Calculated properties

copper in Fm-3m, one phosphorus atom captured by a single vacancy, vacancy creation plus P insertion from a P2 gas reservoir, P–Cu coordination number 12
functional: r²SCAN
remark: not checked against measurements
solution energy (without zero-point energy): -0.90 eV
solution energy (with zero-point energy): -0.89 eV

dititanium nitride in P42/mnm, substitutional manganese on the nitrogen site
functional: PBEsol on r2SCAN geometries
remark: not checked against measurements
solution energy (against bulk Mn and N2): 6.80 eV

cobalt disilicide in Fm-3m, substitutional molybdenum on the silicon site, rich limits from the elemental reference phases or the onset of spontaneous vacancy formation, neglecting secondary compound phases
functional: r²SCAN
remark: not checked against measurements
solution energy (Co-rich, Mo from bulk Mo): 0.09 eV
solution energy (Si-rich, Mo from bulk Mo): 0.71 eV

Ru interstitial in a-Zr2Al2O7, charge q = +4, E_F − E_VBM = E_g/2, mean of the per-cell minimum-energy sites
functional: r2SCAN+rVV10 on r2SCAN geometries
remark: not checked against measurements; a learned potential made the glass
solution energy (against bulk Ru): 3.89 eV
solution energy (against a free Ru atom): -2.78 eV

phosphosilicate glass with one P to eight Si (modelled as Si32P4O74), one Kr atom, at one cell's lowest site, centred 3.08 Å from the nearest atom of the undisturbed glass, closest contact Kr to O 3.18 Å
functional: r2SCAN+rVV10
remark: not checked against measurements; the glass is a bond-switching model
solution energy (from the free gas, negative if bound): -0.26 eV
zero-point correction to the solution energy: 0.01 eV

HfO2 in non-crystalline form, one H2O molecule, most stable location in one simulation box, center-to-nearest-atom distance in undisturbed glass: 2.21 Å, shortest contact: H···O 1.47 Å
functional: rev-vdW-DF2 on r2SCAN+rVV10 geometries
remark: not checked against measurements; a learned potential made the glass; bonds of the glass change; for the intact gas, which may also react with the glass
solution energy (from the free gas, negative if bound): -0.34 eV

Rh interstitial in a-Ta50Si20N30, initially placed in the largest voids and relaxed, averaged over sites
functional: RPBE on r2SCAN geometries
remark: not checked against measurements; a learned potential made the glass; the glass settled further at some sites
solution energy (against bulk Rh): -0.68 eV

nickel monoaluminide in Pm-3m, sulfur trapped by the nickel vacancy, S coordinated by 8 Al and 6 Ni, vacancy formation energy included, S referenced to S2 gas and removed Ni to elemental Ni
functional: RPBE on rescaled r2SCAN geometries
remark: not checked against measurements
solution energy (without zero-point energy): 2.03 eV
solution energy (with zero-point energy from r2SCAN): 2.04 eV

amorphous SiOCN with 11 at.% H (Si40O40N18C10H14 model), one Cl2 molecule, most stable location in one simulation box, center-to-nearest-atom distance in undisturbed glass: 2.32 Å, shortest contact: Cl···H 2.40 Å
functional: r2SCAN on r2SCAN+rVV10 geometries
remark: not checked against measurements; the glass is a bond-switching model; for the intact gas, which may also react with the glass
solution energy (from the free gas, negative if bound): 0.01 eV

an extra Ru atom in amorphous Si2N2O, charge 0, mean over cells' lowest sites
functional: PBEsol on r2SCAN geometries
remark: not checked against measurements; a learned potential made the glass; the guest binds to a flaw of the glass in some cells; the glass settled further in some cells; this method may prefer other sites
solution energy (against bulk Ru): 2.82 eV
solution energy (against a free Ru atom): -4.95 eV

SiO2 in non-crystalline form, one Kr atom, most stable location in one simulation box, center-to-nearest-atom distance in undisturbed glass: 3.57 Å, shortest contact: Kr···O 3.58 Å
functional: r2SCAN on r2SCAN+rVV10 geometries
remark: not checked against measurements; a learned potential made the glass
solution energy (from the free gas, negative if bound): -0.09 eV

an extra Ir atom in amorphous Ta4N5, relaxed from the largest voids, mean over sites
functional: r²SCAN
remark: not checked against measurements; a learned potential made the glass; the glass settled further at some sites
solution energy (against bulk Ir): 0.85 eV